beta-MoSi2 (P6222), H on Si's site by DFT-r2SCAN (remark: this charge state isn't settled) → distance between H and its nearest neighbor Mo in the -3 charge state 1.86 Å, H off-site displacement, q = -3 1.16 Å